* oxygen vacancy in TiN(001)/a-HfO2/TiN(001) stack with 5.2 extra O atoms per nm², in amorphous HfO2, 8.0 Å from the outermost electrode layer at interface 2, site with 4 Hf nearest neighbours, areal density 8.6×10¹³ cm⁻²: r²SCAN (remark: one site in one model; only metastable here; includes a wider rearrangement of the stack; not checked against measurements) defect formation energy, EF set by the metal electrode, μ from the total energy of the O2 molecule 5.01 eV, energy of O uptake by the electrode from this site onto an interior N site, the N relocating towards or into the interface (negative when downhill) 5.49 eV, ΔE(O: this site → nearer interface), negative if favorable 3.34 eV